Calculations on OsSbSe (space group P21/c) (+0.8% biaxial strain in the (001) plane) with GGA-PBEsol yield a total energy per atom referenced to zero strain of 2.490 meV atom⁻¹ and a direction-averaged in-plane stress σ_ip (positive for tension) of 2.675 GPa.

With r²SCAN, we obtain for chalcopyrite copper gallium sulfide (ε_biax = -1.2% in the (100) plane) a total energy per atom referenced to zero strain of 1.860 meV atom⁻¹ and a direction-averaged in-plane stress σ_ip (positive for tension) of -1.312 GPa.